Calculated properties

- Ra$_{2}$La$_{4}$CuPtO$_{10}$ (Cmmm, orthorhombic): r2SCAN meta-GGA first-neighbor distance r(Cu–O) 1.96 Å, first-neighbor distance r(Pt–O) 2.01 Å, first-neighbor distance r(La–O) 2.35 Å, first-neighbor distance r(Ra–O) 2.97 Å
- Sr3Pt2Ga9 (Immm): r2SCAN meta-GGA first-neighbor distance r(Pt–Ga) 2.54 Å, nearest-neighbour Ga–Ga distance 2.71 Å, first-neighbor distance r(Sr–Ga) 3.17 Å
- AgScTe$_{2}$O$_{8}$ (Cmmm, orthorhombic): r2SCAN meta-GGA first-neighbor distance r(Te–O) 1.87 Å, first-neighbor distance r(Sc–O) 2.08 Å, first-neighbor distance r(Ag–O) 2.27 Å
- TaRu$_{2}$Be (Fm-3m, cubic): r2SCAN meta-GGA first-neighbor distance r(Ru–Be) 2.60 Å, first-neighbor distance r(Ta–Ru) 2.60 Å
- Rb2Hf6O13 (C2/m): r2SCAN meta-GGA first-neighbor distance r(Hf–O) 1.92 Å, first-neighbor distance r(Rb–O) 2.86 Å
- Rb$_{3}$Co$_{2}$F$_{9}$ (C2, monoclinic): r²SCAN+U first-neighbor distance r(Co–F) 1.83 Å, first-neighbor distance r(Rb–F) 2.83 Å
- VCr$_{3}$Ir$_{12}$ (P4/mmm, tetragonal): r2SCAN meta-GGA first-neighbor distance r(Cr–Ir) 2.67 Å, nearest-neighbour Ir–Ir distance 2.68 Å, first-neighbor distance r(V–Ir) 2.68 Å
- Ca$_{4}$Pd$_{3}$Zn (Pmm2, orthorhombic): r2SCAN meta-GGA first-neighbor distance r(Pd–Zn) 2.55 Å, nearest-neighbour Pd–Pd distance 2.76 Å, first-neighbor distance r(Ca–Pd) 2.95 Å
- C$_{3}$H$_{16}$As$_{2}$N$_{2}$O$_{8}$ (C2/c, monoclinic): r²SCAN+rVV10 first-neighbor distance r(H–O) 1.01 Å, first-neighbor distance r(H–N) 1.03 Å, first-neighbor distance r(C–H) 1.09 Å, first-neighbor distance r(As–O) 1.65 Å
- Mg$_{3}$RuRh$_{2}$Ga$_{3}$ (P-62m, hexagonal): r2SCAN meta-GGA first-neighbor distance r(Ru–Ga) 2.56 Å, first-neighbor distance r(Rh–Ga) 2.61 Å, first-neighbor distance r(Mg–Rh) 2.72 Å
- NiFe(PO$_{4}$)$_{2}$ (R3, rhombohedral): r²SCAN+U first-neighbor distance r(P–O) 1.49 Å, first-neighbor distance r(Fe–O) 1.90 Å, first-neighbor distance r(Ni–O) 1.95 Å
- RuCuZn$_{3}$ (Cmcm, orthorhombic): r2SCAN meta-GGA first-neighbor distance r(Ru–Zn) 2.52 Å, first-neighbor distance r(Cu–Zn) 2.53 Å, nearest-neighbour Zn–Zn distance 2.58 Å
- TmPtGe$_{2}$ (Immm, orthorhombic): r2SCAN meta-GGA nearest-neighbour Ge–Ge distance 2.36 Å, first-neighbor distance r(Pt–Ge) 2.47 Å, first-neighbor distance r(Tm–Ge) 2.96 Å
- Y$_{2}$Rh$_{3}$CuSi$_{4}$ (P-4m2, tetragonal): r2SCAN meta-GGA first-neighbor distance r(Rh–Si) 2.37 Å, first-neighbor distance r(Cu–Si) 2.42 Å, first-neighbor distance r(Y–Rh) 3.11 Å
- Y$_{6}$PTe$_{3}$Se$_{2}$ (C2/m, monoclinic): r²SCAN+rVV10 first-neighbor distance r(Y–P) 2.72 Å, first-neighbor distance r(Y–Se) 2.88 Å, first-neighbor distance r(Y–Te) 3.08 Å
- Hf$_{2}$BBi (P6$_{3}$/mmc, hexagonal): r2SCAN meta-GGA first-neighbor distance r(Hf–B) 2.37 Å, first-neighbor distance r(Hf–Bi) 3.11 Å
- C$_{15}$H$_{13}$IN$_{2}$OS (P-1, triclinic): r²SCAN+rVV10 first-neighbor distance r(C–I) 2.10 Å
- ScPtAs (P-62m, hexagonal): r2SCAN meta-GGA first-neighbor distance r(Pt–As) 2.50 Å, first-neighbor distance r(Sc–As) 2.74 Å
- HfZrIr$_{6}$ (P4/mmm, tetragonal): r2SCAN meta-GGA nearest-neighbour Ir–Ir distance 2.78 Å, first-neighbor distance r(Hf–Ir) 2.79 Å, first-neighbor distance r(Zr–Ir) 2.79 Å
- CrMn$_{2}$Fe (Fm-3m, cubic): r2SCAN meta-GGA first-neighbor distance r(Cr–Mn) 2.54 Å, first-neighbor distance r(Mn–Fe) 2.54 Å
- La$_{2}$MgNi$_{3}$Ge$_{4}$ (P-4m2, tetragonal): r2SCAN meta-GGA first-neighbor distance r(Ni–Ge) 2.41 Å, first-neighbor distance r(Mg–Ge) 2.60 Å, first-neighbor distance r(La–Ge) 3.20 Å
- MgIrAl$_{2}$ (Cmcm, orthorhombic): r2SCAN meta-GGA first-neighbor distance r(Ir–Al) 2.52 Å, first-neighbor distance r(Mg–Ir) 2.67 Å
- Sr2Cu2In (Immm): r2SCAN meta-GGA nearest-neighbour Cu–Cu distance 2.56 Å, first-neighbor distance r(Cu–In) 2.81 Å, first-neighbor distance r(Sr–Cu) 3.21 Å
- CaLaPd2As2 (P-3m1): r2SCAN meta-GGA first-neighbor distance r(Pd–As) 2.49 Å, first-neighbor distance r(Ca–Pd) 3.17 Å, first-neighbor distance r(La–As) 3.21 Å